DFT results

[HSE06] Fe2BiSbO8 [#71], +0.8% uniaxial strain along [100] (remark: doubtful: two programs disagree under PBEsol): minimum first-shell distance around Fe = 2.012 angstrom